Simulation summary

Compound; Symmetry; Case; Method; Remark; ¹⁷O quadrupolar coupling constant C_Q [MHz]; Site spin magnetisation (Voronoi-cell integration) [electrons]
quartz (silica); P3₂21, #154; Al atom occupying a Si lattice site (Al_Si), charge +1, spin 1, about C2 symmetry, nucleus: O with 1 Si at 1.69 Å and 1 Al at 1.80 Å, with the most spin, mean of 2 alike; r2SCAN on HSE06 geometries; HSE06, which gave the structure, may spread the hole too far; -8.38; 0.568